crystal & case & theory & remark & base-10 logarithm of the reaction probability per incident gas molecule at 300 °C, if not blocked by the layer \\
\hline
formation of CH3C(CH2)(CH3)NH2* and H* from (CH3)3CNH2* on the Rh(111) slab with Cp preadsorbed at a surface density of 1.9 nm⁻² & supercell area of 1.57 nm² & harmonic transition-state theory on rev-vdW-DF2 & this method missed its lab check on clean surfaces' barriers; any barrier to entering the layer is left out; may be too fast, as any rise to the separated fragments isn't counted & -0.4 \\